{"formula": "hydroxylated monoclinic HfO2(-111), with 2.3 terminal OH and 2.3 bridging OH per nm²", "case": "Cl atom (bonded to Nb; Cl-Nb 2.33 Å) of intact adsorbed NbCl5, coverage 0.76 per nm²", "xc": "PBEsol ΔSCF on r2SCAN+rVV10 geometries", "remark": "not checked against measurements; a bond of the surface opens", "core-level Cl 2p3/2 binding-energy shift relative to Cl bonded to Nb in gaseous NbCl5, a mean over 5 such atoms [eV]": -2.28}